At the HSE06 level, CrPSe3 in No. 2 shows a computed band gap of 0.79 eV.

At the r2SCAN level, Rh5CuIn4 in No. 123 shows a main component Vzz of the EFG tensor at Cu of 2.23 ×10²¹ V/m², a Cu-site field-gradient asymmetry parameter of 0.00, an absolute value of the nuclear quadrupole coupling constant of copper of 11.9 MHz and a highest Cu NQR frequency of 5.94 MHz.

At the r²SCAN+rVV10 level, CsRb2AsS4 in No. 121 shows a convex hull distance ΔE_hull of 97 meV atom⁻¹, an atomisation energy per atom of 3.21 eV atom⁻¹ and a mass per unit volume of 2.98 g cm⁻³.

At the r2SCAN level, Nd2HgO4 in C2/m shows a 5d-projected electron count per Nd site in the occupied bands of 1.2, an occupied Nd 5d band center relative to the valence band maximum of -2.02 eV, a 5d-projected electron count per Hg site in the occupied bands of 9.7, an occupied Hg 5d band center relative to the valence band maximum of -6.07 eV, a 2p-projected electron count per O site in the occupied bands of 4.9 and an occupied O 2p band center relative to the valence band maximum of -1.48 eV.

According to r2SCAN, FeNi2Cu in No. 139 has a ħω_p (intraband, unscreened) of 6.44 eV, a lowest principal unscreened plasma frequency of 6.07 eV, a lowest volume plasmon energy Ep of 6.44 eV, a plasmonic quality factor −ε1/ε2 at 633 nm of 0.25, a solar absorptance of an opaque sample of 33 % and a light transmittance τv of a 10 nm layer of 15 %.

At the r2SCAN level, Y4FeGa6Ge6 in No. 229 shows a highest Ga NQR frequency of 12.2 MHz, a main component Vzz of the EFG tensor at Ge of 1.05 ×10²¹ V/m², a Ge-site field-gradient asymmetry parameter of 0.00, an absolute value of the nuclear quadrupole coupling constant of germanium of 4.98 MHz and a highest Ge NQR frequency of 0.831 MHz.

At the r²SCAN+rVV10 level, CsKZrSe3 in No. 15 shows an electron band mass of 1.90 m0.

At the r2SCAN level, LaMg7Al5 in No. 44 shows a reflectance at 450 nm of 74 %, a reflectance at 550 nm of 76 %, a reflectance at 633 nm of 77 % and a reflectance at 650 nm of 77 %.

According to r²SCAN+rVV10, (TeCl3)(AsF6) in No. 14 has a volume of 18.8 Å³/atom.

According to r2SCAN, Sr2PdSn3 in No. 8 has a nearest-neighbour bond length d(Pd–Sn) of 2.70 angstrom, a nearest-neighbour bond length d(Sr–Pd) of 3.32 angstrom and a nearest-neighbour bond length d(Sr–Sn) of 3.36 angstrom.

According to r²SCAN+rVV10, K3HoBr6 in No. 14 has a 3p-projected electron count per K site in the occupied bands of 6.0, an occupied K 3p band center relative to the valence band maximum of -11.60 eV, a 5d-projected electron count per Ho site in the occupied bands of 1.7, a 4p-projected electron count per Br site in the occupied bands of 5.6 and an occupied Br 4p band center relative to the valence band maximum of -0.88 eV.

At the r²SCAN shifted to the HSE06 gap level, Ba3Ca2Si2N6 in No. 15 shows a refractive index n for 589 nm light polarised normal to (001) of 2.35, a refractive index along the b axis at 589 nm of 2.39 and an index of refraction for a-polarized light (589 nm) of 2.41.

At the r²SCAN+rVV10 shifted to the HSE06 gap level, C13H10F3N3O2 in P-1 shows a refractive index at 589 nm for light polarized at 50° to a of 1.49, a principal refractive index at 589 nm (26° from b) of 1.91 and a refractive index at 589 nm for light polarized at 41° to a of 2.37.

At the r²SCAN+rVV10 level, CaPdBi3 in Amm2 shows an average QTAIM atomic volume of Ca of 15.4 Å3, an average QTAIM atomic volume of Pd of 22.2 Å3 and an average QTAIM atomic volume of Bi of 34.4 Å3.

According to r²SCAN+U, Ba4CaMn2MoO12 in No. 160 has a 2p-projected electron count per O site in the occupied bands of 5.1 and an occupied O 2p band center relative to the valence band maximum of -2.28 eV.

According to r²SCAN+U, HfVF6 in No. 12 has a largest sphere-integrated spin magnetic moment of 2.28 Bohr magnetons.

According to r2SCAN, Ca5Ag2 in C2/c has a 4d-projected electron count per Ag site in the occupied bands of 9.9 and a barycentre of the filled part of the Ag 4d band referenced to the Fermi energy of -5.17 eV.

At the r2SCAN level, Y3CoIn3Ge2 in No. 189 shows a (ρλ)_max (worst transport axis) of 39.4 ×10⁻¹⁶ Ω m².

According to r²SCAN+rVV10, CsLuFeSe3 in No. 11 has a TN of 54 K, a mean-field ordering temperature of 571 K, a paramagnetic Curie–Weiss temperature of 536 K and a spin-wave bandwidth of 197 meV.

According to r2SCAN, ScCoNi in No. 74 has a magnetic moment per atom of 0.36 μB/atom.

According to r²SCAN+rVV10, KNpPuCl6 in No. 163 has a magnitude of the Np spin magnetic moment with spin-orbit coupling of 3.70 Bohr magnetons, a magnitude of the Pu spin magnetic moment with spin-orbit coupling of 5.08 Bohr magnetons and a total spin magnetization with SOC of 9.74 μB per formula unit.

According to r2SCAN, SrPd2Al8 in No. 12 has an elastic constant C11 of 142 GPa, an elastic constant C12 of 57.7 GPa, an elastic constant C13 of 63.8 GPa, an elastic constant C22 of 182 GPa, an elastic constant C23 of 46.9 GPa and an elastic constant C33 of 167 GPa.

According to r2SCAN, Mg14HfBi in No. 187 has an average QTAIM atomic volume of Mg of 16.4 Å3, an average QTAIM atomic volume of Hf of 81.0 Å3 and an average QTAIM atomic volume of Bi of 52.0 Å3.

At the r2SCAN level, SrLa2YCo in No. 123 shows a (ρλ)_max (worst transport axis) of 23.6 ×10⁻¹⁶ Ω m².

At the r2SCAN level, YPdGe3 in No. 65 shows a 4d-projected electron count per Y site in the occupied bands of 2.1, a barycentre of the filled part of the Y 4d band referenced to the Fermi energy of -2.62 eV, a 4d-projected electron count per Pd site in the occupied bands of 9.2, a barycentre of the filled part of the Pd 4d band referenced to the Fermi energy of -4.41 eV, a 4s-projected electron count per Ge site in the occupied bands of 1.4 and a barycentre of the filled part of the Ge 4s band referenced to the Fermi energy of -9.09 eV.

At the r²SCAN+rVV10 shifted to the HSE06 gap level, PaI3Cl in C2/m shows a direct absorption edge (α = 1 μm⁻¹) of 3.33 eV, a computed offset of the absorption onset above the band gap of 0.44 eV, a direct absorption edge (α = 10 μm⁻¹) of 4.62 eV, a coefficient of direct absorption for 589 nm light of 0.00 per μm and a theoretical maximum power conversion efficiency of a 0.5 μm thick solar cell from direct absorption of 1.2 %.

At the r2SCAN level, Ba3La3Cu6O14 in No. 42 shows a magnetic moment per atom of 0.00 μB/atom.

At the r²SCAN shifted to the HSE06 gap level, NaVTcS3 in No. 2 shows a computed offset of the absorption onset above the band gap of 0.04 eV, a direct absorption edge (α = 10 μm⁻¹) of 1.02 eV, a coefficient of direct absorption for 589 nm light of 31 per μm and a theoretical maximum power conversion efficiency of a 0.5 μm thick solar cell from direct absorption of 29.1 %.

According to r2SCAN, BiIrO4 in C2/c has a Bi 6s contribution to N(EF) in states per eV per Bi atom of 0.019, a Bi 6p contribution to N(EF) in states per eV per Bi atom of 0.048, an Ir 5d contribution to N(EF) in states per eV per Ir atom of 0.85 and an O 2p contribution to N(EF) in states per eV per O atom of 0.18.

At the HSE06 level, KNaTeF6 in P312 shows a computed band gap of 5.23 eV.

According to r²SCAN+rVV10, Y3Ag3SnSe8 in R-3m has a colour parameter L* of 61, a colour parameter a* of -3, a CIELAB b* of -4 and a C* of 5.

According to r2SCAN, Mn2Rh5CuB2 in P4/mbm has a magnetic moment per atom of 0.00 μB/atom.